Relaxed structures from a DFT study of CH3CH2I adsorbed on Rh(111) precovered with 3.0 CH2CHCH2 per nm²

They can include metastable forms and reference structures, such as a clean host or a free molecule. Learned potentials proposed many of the starting structures, and made any amorphous part.

A slab (C11H20IRh64), relaxed in rev-vdW-DF2 with the first 32 atoms held:
96
Lattice="10.7803 0 0 -5.3901 9.336 0 0 0 25" pbc="T T F"
Rh 0 1.556 6
Rh 2.695 1.556 6
Rh 5.39 1.556 6
Rh 8.085 1.556 6
Rh -1.347 3.89 6
Rh 1.347 3.89 6
Rh 4.043 3.89 6
Rh 6.738 3.89 6
Rh -2.695 6.224 6
Rh 0 6.224 6
Rh 2.695 6.224 6
Rh 5.39 6.224 6
Rh -4.043 8.558 6
Rh -1.348 8.558 6
Rh 1.348 8.558 6
Rh 4.043 8.558 6
Rh 1.347 0.778 8.2
Rh 4.043 0.778 8.2
Rh 6.738 0.778 8.2
Rh 9.433 0.778 8.2
Rh 0 3.112 8.2
Rh 2.695 3.112 8.2
Rh 5.39 3.112 8.2
Rh 8.085 3.112 8.2
Rh -1.347 5.446 8.2
Rh 1.347 5.446 8.2
Rh 4.043 5.446 8.2
Rh 6.738 5.446 8.2
Rh -2.695 7.78 8.2
Rh 0 7.78 8.2
Rh 2.695 7.78 8.2
Rh 5.39 7.78 8.2
Rh 5.395 4.661 10.345
Rh 0.001 0.001 10.363
Rh 2.682 0.005 10.412
Rh 5.38 0.009 10.359
Rh 8.082 0.016 10.373
Rh 1.354 2.34 10.376
Rh 4.035 2.329 10.379
Rh 6.734 2.321 10.394
Rh 9.425 2.341 10.385
Rh -2.686 4.662 10.363
Rh -0.008 4.675 10.398
Rh 2.682 4.679 10.355
Rh -4.037 7.003 10.361
Rh -1.335 7.006 10.388
Rh 1.336 7.008 10.384
Rh 4.019 7.007 10.367
Rh 0.011 1.547 12.496
Rh 1.341 3.896 12.495
Rh 4.042 3.936 12.492
Rh 6.711 3.916 12.502
Rh -2.707 6.213 12.518
Rh 5.375 6.207 12.494
Rh 4.023 8.548 12.504
Rh -1.352 8.558 12.508
Rh 1.337 8.592 12.495
Rh 5.364 1.582 12.626
Rh -1.353 3.876 12.621
Rh 2.687 6.242 12.641
Rh -4.063 8.535 12.618
Rh 8.087 1.549 12.713
Rh 2.682 1.588 12.74
Rh -0.013 6.252 12.743
C 3.569 1.287 14.748
C 4.949 1.751 14.688
C 8.219 2.465 14.725
C -1.415 3.368 14.671
C 0.867 5.877 14.749
C 2.274 6.272 14.708
C 8.334 1.05 14.784
C 2.444 2.158 14.791
C -0.223 6.791 14.807
H -0.463 2.889 14.948
H 3.427 0.237 15.027
H 9.315 0.614 14.992
H 5.074 2.808 14.973
H 7.251 2.916 14.961
H 2.627 3.225 14.965
H 0.666 4.83 14.997
H 5.067 5.954 15.029
H -0.002 7.849 14.994
H 2.478 7.295 15.062
H 7.497 0.454 15.157
H 5.661 1.095 15.203
H 1.5 1.799 15.213
H -1.557 4.319 15.198
H 2.947 5.537 15.167
H -1.187 6.46 15.202
I -4.486 8.311 15.24
H 7.414 5.279 15.437
C 5.605 6.324 15.917
C 6.766 5.452 16.31
H 6.387 4.472 16.648
H 4.908 6.565 16.729
H 7.363 5.885 17.126

A slab (C11H20IRh64), relaxed in rev-vdW-DF2 with the first 32 atoms held:
96
Lattice="10.7803 0 0 -5.3901 9.336 0 0 0 25" pbc="T T F"
Rh 0 1.556 6
Rh 2.695 1.556 6
Rh 5.39 1.556 6
Rh 8.085 1.556 6
Rh -1.347 3.89 6
Rh 1.347 3.89 6
Rh 4.043 3.89 6
Rh 6.738 3.89 6
Rh -2.695 6.224 6
Rh 0 6.224 6
Rh 2.695 6.224 6
Rh 5.39 6.224 6
Rh -4.043 8.558 6
Rh -1.348 8.558 6
Rh 1.348 8.558 6
Rh 4.043 8.558 6
Rh 1.347 0.778 8.2
Rh 4.043 0.778 8.2
Rh 6.738 0.778 8.2
Rh 9.433 0.778 8.2
Rh 0 3.112 8.2
Rh 2.695 3.112 8.2
Rh 5.39 3.112 8.2
Rh 8.085 3.112 8.2
Rh -1.347 5.446 8.2
Rh 1.347 5.446 8.2
Rh 4.043 5.446 8.2
Rh 6.738 5.446 8.2
Rh -2.695 7.78 8.2
Rh 0 7.78 8.2
Rh 2.695 7.78 8.2
Rh 5.39 7.78 8.2
Rh -0.011 4.672 10.335
Rh 0.004 0.005 10.369
Rh 5.38 0.005 10.398
Rh 8.076 0.008 10.356
Rh 1.354 2.34 10.366
Rh 4.051 2.324 10.409
Rh 6.73 2.335 10.385
Rh 9.421 2.33 10.389
Rh -2.701 4.684 10.371
Rh 2.696 4.676 10.37
Rh 5.386 4.675 10.356
Rh -1.359 7.012 10.383
Rh 1.357 7.012 10.379
Rh 4.037 7 10.386
Rh 6.731 6.999 10.395
Rh -2.689 9.329 10.372
Rh -1.357 3.9 12.498
Rh 1.324 3.925 12.519
Rh 4.037 3.894 12.496
Rh 6.73 3.923 12.495
Rh 0.015 6.21 12.493
Rh -4.079 8.553 12.499
Rh 1.344 8.555 12.502
Rh 4.029 8.584 12.504
Rh -0.027 1.559 12.579
Rh 2.698 1.553 12.573
Rh 8.079 1.57 12.617
Rh 5.358 6.234 12.637
Rh -1.352 8.541 12.614
Rh 5.392 1.587 12.745
Rh -2.685 6.215 12.728
Rh 2.669 6.232 12.737
C 6.392 1.159 14.742
C 7.79 1.57 14.7
C 3.522 5.705 14.718
C 4.893 6.206 14.699
C -2.576 7.133 14.735
C -1.505 8.126 14.679
C 5.295 2.062 14.825
I 1.225 2.203 14.832
C -2.353 5.728 14.793
C 2.367 6.531 14.83
H 3.392 4.628 14.897
H 6.199 0.103 14.958
H 5.517 3.118 15.025
H -1.336 5.364 14.982
H -3.577 7.502 14.983
H -0.528 7.743 15.013
H 8.494 0.833 15.106
H 7.99 2.589 15.062
H 4.984 7.238 15.066
H 2.504 7.583 15.106
H -1.757 9.086 15.146
H 4.347 1.717 15.244
H 7.641 5.076 15.181
H 5.623 5.533 15.169
H 1.431 6.082 15.174
H -5.144 9.113 15.658
C 0.443 0.616 16.335
H -0.494 1.073 16.675
H -3.002 9.276 17.021
C 1.451 0.355 17.421
H 1.69 1.268 17.986
H -4.34 8.956 18.141

A slab (C11H20IRh64), relaxed in rev-vdW-DF2 with the first 32 atoms held:
96
Lattice="10.7803 0 0 -5.3901 9.336 0 0 0 25" pbc="T T F"
Rh 0 1.556 6
Rh 2.695 1.556 6
Rh 5.39 1.556 6
Rh 8.085 1.556 6
Rh -1.347 3.89 6
Rh 1.347 3.89 6
Rh 4.043 3.89 6
Rh 6.738 3.89 6
Rh -2.695 6.224 6
Rh 0 6.224 6
Rh 2.695 6.224 6
Rh 5.39 6.224 6
Rh -4.043 8.558 6
Rh -1.348 8.558 6
Rh 1.348 8.558 6
Rh 4.043 8.558 6
Rh 1.347 0.778 8.2
Rh 4.043 0.778 8.2
Rh 6.738 0.778 8.2
Rh 9.433 0.778 8.2
Rh 0 3.112 8.2
Rh 2.695 3.112 8.2
Rh 5.39 3.112 8.2
Rh 8.085 3.112 8.2
Rh -1.347 5.446 8.2
Rh 1.347 5.446 8.2
Rh 4.043 5.446 8.2
Rh 6.738 5.446 8.2
Rh -2.695 7.78 8.2
Rh 0 7.78 8.2
Rh 2.695 7.78 8.2
Rh 5.39 7.78 8.2
Rh 2.696 0.005 10.356
Rh 5.39 0.004 10.38
Rh 8.077 0.001 10.383
Rh 10.771 0.008 10.373
Rh 1.329 2.344 10.407
Rh 4.044 2.332 10.354
Rh 6.741 2.34 10.393
Rh 9.431 2.33 10.388
Rh -0.014 4.686 10.364
Rh 2.691 4.674 10.374
Rh 5.402 4.664 10.374
Rh 8.079 4.674 10.377
Rh -4.042 7.011 10.366
Rh -1.355 7.015 10.378
Rh 1.337 7.02 10.38
Rh 4.032 7.007 10.39
Rh 2.686 1.579 12.5
Rh 8.094 1.562 12.507
Rh -1.336 3.892 12.521
Rh 4.054 3.882 12.51
Rh 5.383 6.223 12.5
Rh -0.023 6.265 12.518
Rh -4.03 8.559 12.503
Rh 5.345 1.561 12.603
Rh 1.339 3.88 12.56
Rh -2.706 6.24 12.596
Rh 2.722 6.245 12.569
Rh 4.055 8.55 12.61
Rh -1.387 8.582 12.607
Rh 1.359 8.6 12.625
Rh 0.001 1.552 12.742
Rh 6.742 3.888 12.703
C 6.588 0.095 14.59
C 5.255 0.692 14.599
C -1.271 9.109 14.647
C 0.114 0.306 14.674
C 7.84 4.59 14.678
C -2.82 6.03 14.691
C 4.471 8.615 14.679
C 6.625 3.869 14.827
H -1.999 4.025 14.786
I 1.525 5.343 14.809
H -4.237 9.296 14.79
H 7.397 0.793 14.858
C -0.134 1.697 14.857
H 3.188 0.219 15.023
H 4.828 7.621 14.98
H 5.114 1.679 15.067
H -1.873 6.4 15.095
H -3.695 6.577 15.071
H -1.056 8.145 15.13
H 1.306 8.474 15.133
H -1.136 1.996 15.187
H 0.675 2.329 15.23
H 6.691 2.848 15.21
H 5.745 4.428 15.156
H 3.541 8.887 15.19
H 3.614 3.66 15.288
C 3.025 4.137 16.083
H 4.328 5.833 16.435
H 2.385 3.405 16.592
C 3.783 5.06 16.999
H 4.527 4.491 17.584
H 3.118 5.565 17.714

A slab (C11H20IRh64), relaxed in rev-vdW-DF2 with the first 32 atoms held:
96
Lattice="10.7803 0 0 -5.3901 9.336 0 0 0 25" pbc="T T F"
Rh 0 1.556 6
Rh 2.695 1.556 6
Rh 5.39 1.556 6
Rh 8.085 1.556 6
Rh -1.347 3.89 6
Rh 1.347 3.89 6
Rh 4.043 3.89 6
Rh 6.738 3.89 6
Rh -2.695 6.224 6
Rh 0 6.224 6
Rh 2.695 6.224 6
Rh 5.39 6.224 6
Rh -4.043 8.558 6
Rh -1.348 8.558 6
Rh 1.348 8.558 6
Rh 4.043 8.558 6
Rh 1.347 0.778 8.2
Rh 4.043 0.778 8.2
Rh 6.738 0.778 8.2
Rh 9.433 0.778 8.2
Rh 0 3.112 8.2
Rh 2.695 3.112 8.2
Rh 5.39 3.112 8.2
Rh 8.085 3.112 8.2
Rh -1.347 5.446 8.2
Rh 1.347 5.446 8.2
Rh 4.043 5.446 8.2
Rh 6.738 5.446 8.2
Rh -2.695 7.78 8.2
Rh 0 7.78 8.2
Rh 2.695 7.78 8.2
Rh 5.39 7.78 8.2
Rh -0.002 0.009 10.348
Rh 2.693 0.002 10.364
Rh 5.385 0.013 10.356
Rh 8.085 0 10.356
Rh 1.34 2.34 10.358
Rh 4.048 2.341 10.417
Rh 6.736 2.333 10.385
Rh 9.408 2.341 10.401
Rh -0.009 4.676 10.382
Rh 2.696 4.665 10.362
Rh 5.39 4.668 10.384
Rh 8.08 4.665 10.366
Rh -1.346 7.003 10.371
Rh 1.335 6.997 10.402
Rh 4.045 7.001 10.361
Rh 6.726 6.999 10.423
Rh -0.005 1.58 12.513
Rh 1.35 3.892 12.506
Rh 6.753 3.9 12.511
Rh -2.702 6.239 12.516
Rh 2.681 6.248 12.5
Rh 1.342 8.546 12.512
Rh -1.339 8.569 12.5
Rh 4.059 8.552 12.488
Rh 2.722 1.576 12.565
Rh 5.404 1.576 12.619
Rh -1.347 3.902 12.618
Rh 4.032 3.908 12.621
Rh -4.045 8.547 12.567
Rh 8.127 1.53 12.679
Rh 0.007 6.235 12.743
Rh 5.392 6.223 12.733
C 7.017 0.678 14.57
H 1.495 8.909 14.598
C 5.824 1.489 14.681
C -1.284 4.296 14.688
C 3.889 4.325 14.687
C -0.978 5.719 14.7
C 4.265 5.732 14.679
I 1.532 0.734 14.821
C 8.344 1.161 14.766
C 5.599 6.205 14.846
C 0.33 6.259 14.848
H -1.83 6.399 14.848
H 3.456 6.472 14.794
H 9.121 0.417 14.979
H 2.856 4.128 15.004
H 4.947 1.005 15.125
H 6.018 2.489 15.087
H -0.501 3.647 15.106
H -2.284 4.064 15.078
H 1.136 5.579 15.145
H 4.602 3.665 15.189
H 6.364 5.486 15.165
H 5.746 7.225 15.211
H 0.432 7.276 15.237
H 8.472 2.107 15.293
H -1.624 8.621 15.481
C -2.449 8.831 16.175
H -3.039 7.926 16.365
H 3.823 1.219 17.157
C 3.308 0.279 17.407
H 2.423 0.524 18.013
H -1.4 9.025 18.044

A slab (C11H20IRh64), relaxed in rev-vdW-DF2 with the first 32 atoms held:
96
Lattice="10.7803 0 0 -5.3901 9.336 0 0 0 25" pbc="T T F"
Rh 0 1.556 6
Rh 2.695 1.556 6
Rh 5.39 1.556 6
Rh 8.085 1.556 6
Rh -1.347 3.89 6
Rh 1.347 3.89 6
Rh 4.043 3.89 6
Rh 6.738 3.89 6
Rh -2.695 6.224 6
Rh 0 6.224 6
Rh 2.695 6.224 6
Rh 5.39 6.224 6
Rh -4.043 8.558 6
Rh -1.348 8.558 6
Rh 1.348 8.558 6
Rh 4.043 8.558 6
Rh 1.347 0.778 8.2
Rh 4.043 0.778 8.2
Rh 6.738 0.778 8.2
Rh 9.433 0.778 8.2
Rh 0 3.112 8.2
Rh 2.695 3.112 8.2
Rh 5.39 3.112 8.2
Rh 8.085 3.112 8.2
Rh -1.347 5.446 8.2
Rh 1.347 5.446 8.2
Rh 4.043 5.446 8.2
Rh 6.738 5.446 8.2
Rh -2.695 7.78 8.2
Rh 0 7.78 8.2
Rh 2.695 7.78 8.2
Rh 5.39 7.78 8.2
Rh 2.697 0.013 10.381
Rh 5.386 0.007 10.377
Rh 8.072 0.003 10.381
Rh 10.776 0.001 10.386
Rh 1.338 2.337 10.373
Rh 4.04 2.33 10.382
Rh 6.74 2.328 10.377
Rh 9.424 2.338 10.383
Rh -2.688 4.676 10.4
Rh 0.001 4.674 10.376
Rh 2.692 4.663 10.372
Rh 5.391 4.653 10.358
Rh -4.045 7.006 10.376
Rh -1.339 7.014 10.375
Rh 1.342 7.007 10.384
Rh 4.024 7.004 10.371
Rh 1.336 3.896 12.488
Rh 6.753 3.891 12.506
Rh 5.357 6.197 12.504
Rh 4.011 8.524 12.51
Rh -1.366 8.598 12.514
Rh 8.082 1.522 12.606
Rh -0.027 1.576 12.61
Rh 2.653 1.589 12.619
Rh 5.403 1.576 12.609
Rh -1.333 3.91 12.628
Rh 4.05 3.881 12.611
Rh -2.707 6.206 12.584
Rh 0.015 6.234 12.617
Rh 2.7 6.194 12.631
Rh -4.096 8.578 12.57
Rh 1.304 8.573 12.609
C 8.778 1.188 14.595
C -0.788 2 14.607
C 2.809 2.215 14.642
C 5.306 2.245 14.621
C 4.049 2.992 14.603
C 0.806 6.699 14.611
C 0.799 8.159 14.633
C -0.947 3.457 14.661
C 2.113 6.041 14.659
I -3.122 7.589 14.835
H 8.944 0.131 14.853
H 6.183 2.841 14.907
H -0.156 8.604 14.937
H 1.927 2.772 14.984
H -0.074 4.002 15.042
H 4.044 4.002 15.047
H 2.097 5.003 15.014
H -0.06 6.173 15.05
H 2.884 1.237 15.147
H 0.116 1.558 15.062
H 7.905 1.598 15.13
H -1.879 3.81 15.132
H 5.263 6.365 15.097
H 1.649 8.633 15.147
H 5.283 1.281 15.152
H 2.908 6.625 15.153
C 5.943 6.578 15.937
H 6.906 4.648 15.97
H 5.548 7.38 16.575
C 6.438 5.359 16.667
H 5.592 4.84 17.15
H 7.168 5.611 17.451

A slab (C9H15Rh64), relaxed in rev-vdW-DF2 with the first 32 atoms held:
88
Lattice="10.7803 0 0 -5.3901 9.336 0 0 0 25" pbc="T T F"
Rh 0 1.556 6
Rh 2.695 1.556 6
Rh 5.39 1.556 6
Rh 8.085 1.556 6
Rh -1.347 3.89 6
Rh 1.347 3.89 6
Rh 4.043 3.89 6
Rh 6.738 3.89 6
Rh -2.695 6.224 6
Rh 0 6.224 6
Rh 2.695 6.224 6
Rh 5.39 6.224 6
Rh -4.043 8.558 6
Rh -1.348 8.558 6
Rh 1.348 8.558 6
Rh 4.043 8.558 6
Rh 1.347 0.778 8.2
Rh 4.043 0.778 8.2
Rh 6.738 0.778 8.2
Rh 9.433 0.778 8.2
Rh 0 3.112 8.2
Rh 2.695 3.112 8.2
Rh 5.39 3.112 8.2
Rh 8.085 3.112 8.2
Rh -1.347 5.446 8.2
Rh 1.347 5.446 8.2
Rh 4.043 5.446 8.2
Rh 6.738 5.446 8.2
Rh -2.695 7.78 8.2
Rh 0 7.78 8.2
Rh 2.695 7.78 8.2
Rh 5.39 7.78 8.2
Rh -0.01 4.674 10.345
Rh 5.378 0.005 10.399
Rh 8.072 0.01 10.36
Rh 1.351 2.334 10.358
Rh 4.058 2.333 10.392
Rh 6.728 2.338 10.386
Rh 9.409 2.337 10.373
Rh -2.707 4.688 10.376
Rh 2.697 4.679 10.37
Rh 5.386 4.676 10.36
Rh -1.361 7.013 10.386
Rh 1.352 7.013 10.381
Rh 4.034 6.999 10.386
Rh 6.729 6.994 10.398
Rh -2.689 9.326 10.366
Rh 5.391 9.326 10.356
Rh -0.006 1.563 12.521
Rh 2.665 1.562 12.522
Rh -1.344 3.884 12.506
Rh 1.319 3.877 12.508
Rh 4.014 3.886 12.503
Rh 6.728 3.925 12.498
Rh 0.007 6.204 12.499
Rh -4.083 8.583 12.509
Rh 1.338 8.557 12.503
Rh 4.034 8.597 12.505
Rh 8.086 1.575 12.628
Rh 5.349 6.237 12.633
Rh -1.365 8.552 12.619
Rh 5.38 1.586 12.735
Rh -2.69 6.215 12.723
Rh 2.657 6.229 12.72
C 6.336 1.19 14.744
C 7.732 1.609 14.704
C 3.498 5.743 14.716
C 4.862 6.263 14.694
C -2.615 7.163 14.733
C -1.54 8.149 14.688
C 5.234 2.09 14.809
C -2.399 5.759 14.801
C 2.335 6.558 14.809
H 3.375 4.667 14.906
H 6.145 0.137 14.976
H 7.918 2.637 15.048
H 5.452 3.147 15.003
H -1.387 5.392 15.004
H 4.944 7.306 15.036
H -3.616 7.543 14.963
H -0.568 7.763 15.027
H 8.443 0.893 15.138
H 2.459 7.615 15.073
H 4.28 1.748 15.217
H 7.588 5.112 15.182
H 5.598 5.608 15.179
H 1.402 6.104 15.155
H -1.8 9.108 15.154
